{"compound": "NiAg2CuO4", "space_group": "P2/m, no. 10", "system": "substitutional Pt impurity at the Ni site (PtNi), 1 in every 4 substituted", "method": "HSE06", "remark": "doubtful", "substitution energy [eV]": 0.3}
{"compound": "HfSn3S3Se5", "space_group": "P3m1, no. 156", "system": "substitutional Sb impurity at the S site (SbS) (site 3 of 3), 1 in every 9 substituted", "method": "HSE06+D3(BJ)", "remark": "doubtful: it includes the strain energy of another functional's geometry", "substitution energy [eV]": 2.4}
{"compound": "Sc4IrPt2Zn", "space_group": "R-3m, no. 166", "system": "substitutional Mg impurity at the Sc site (MgSc) (8-fold site), 1 in every 16 substituted", "method": "vdW-DF-C09", "remark": "doubtful: it includes the strain energy of another functional's geometry", "substitution energy [eV]": 0.6}
{"compound": "ε-gallium selenide", "system": "substitutional Pt impurity at the Se site (PtSe) (site 2 of 2), 1 in every 16 substituted", "method": "r2SCAN+rVV10+SOC", "remark": "doubtful: it includes the strain energy of another functional's geometry", "substitution energy [eV]": 2.0}